Simulation summary

Within DFT-r2SCAN, BaSrHf₂O₆ [P4/mmm, no. 123] (remark: doubtful: it includes the strain energy of another functional's geometry) is found to have a heat of formation of -3.7 eV atom⁻¹.